CsVO6S (Pbcm) was studied in r²SCAN, where its density of states effective mass for electrons equals 13 m_e, its 300 K effective density of conduction-band states NC equals 1.2e+21 cm⁻³, its energy separation to the next conduction band equals 0.00 eV, its effective mass (holes) equals 12 m_e, its hole density-of-states effective mass equals 9.6 m_e and its effective valence band density of states (300 K) equals 7.4e+20 cm⁻³.
Within r²SCAN, Sr5VN5 (Pbcm) is found to have a density of states effective mass for electrons of 0.56 m_e, a 300 K effective density of conduction-band states NC of 1.1e+19 cm⁻³, an energy separation to the next conduction band of 0.28 eV, an effective mass (holes) of 5.1 m_e, a hole density-of-states effective mass of 4.8 m_e and an effective valence band density of states (300 K) of 2.6e+20 cm⁻³.
Within r²SCAN+rVV10, ErCaRbBr6 (P-31c) is found to have a density of states effective mass for electrons of 9.0 m_e, a 300 K effective density of conduction-band states NC of 6.7e+20 cm⁻³, an energy separation to the next conduction band of 0.00 eV, an effective mass (holes) of 4.7 m_e, a hole density-of-states effective mass of 10 m_e and an effective valence band density of states (300 K) of 8e+20 cm⁻³.
C6H8Cl3NO (P21/c) was studied in r²SCAN+rVV10, where its density of states effective mass for electrons equals 5.8 m_e, its 300 K effective density of conduction-band states NC equals 3.5e+20 cm⁻³, its energy separation to the next conduction band equals 0.00 eV, its effective mass (holes) equals 3.4 m_e, its hole density-of-states effective mass equals 4.8 m_e and its effective valence band density of states (300 K) equals 2.6e+20 cm⁻³.